Calculated properties

[LDA (VWN)] cuprite (red copper oxide), under an applied pressure of 9 GPa: calculated Eg = 0.75 eV; vs experimental value: Cu2O (Pn-3m) at ambient pressure: band gap = 2.2 eV (0 K)
[HSE06@PBE] PbSi4C7 in P-6, hexagonal, under an applied pressure of 2 GPa: calculated Eg = 0.80 eV
[optB88-vdW] ditantalum pentoxide (Ta2O5) in Pmm2, orthorhombic, under +0.75% shear between [001] and [100]: calculated Eg = 1.88 eV; vs experimental value: Ta2O5 (phase not stated): band gap = 4.0 eV (n-type)
[rev-vdW-DF2] Al2Ge4O11 in P-1, triclinic, ε_[010] = +1%, uniaxial: calculated Eg = 2.06 eV
[HSE06@PBE] 2H-gallium monoarsenide, +1.5% strain along [0001], no Poisson relaxation: calculated Eg = 0.92 eV; vs experimental value: unstrained GaAs (phase not stated): band gap = 1.43 eV (E0 gap)
[DFT-PBE] cesium thallium trichloride (CsTlCl3) in Fm-3m, cubic: calculated Eg = 1.00 eV; vs experimental value: CsTlCl3 (perovskite): optical gap = 2.5 eV (approximate)
[PBE0@PBE] Zn2SeTe in R3m, rhombohedral, +2% strain along [0001], no Poisson relaxation: calculated Eg = 2.00 eV; vs experimental value: unstrained ZnSe0.5Te0.5 (alloy, F-43m): band gap = 2.3 eV
[hybrid DFT (HSE06)] lanthanum copper oxyselenide (LaCuOSe) in P4/nmm, tetragonal: calculated Eg = 2.73 eV; vs experimental value: band gap = 2.8 eV (direct)